Computed values

formula & space group & system & method & density of states N(E) averaged over approximately E$_{F}$ ± 0.2 eV [states/eV per atom] \\
\hline
Ba$_{2}$MgAu & R3m & (11-20)-oriented surface, t$_{film}$ = 9.5 Å & r2SCAN+SOC & 0.894 \\
ordered InAs$_{0.25}$Sb$_{0.75}$ & C2/m & - & BEEF-vdW & 0.604 \\
Sc$_{2}$Pt$_{5}$Zn & - & film, in (100) orientation,, with a thickness of about 8 Å, orientation given in the ordered crystal's own axes & PBEsol & 0.387 \\
CaRuBN & P4/nmm & (100)-oriented surface, t$_{film}$ = 7.1 Å & PBEsol & 0.651 \\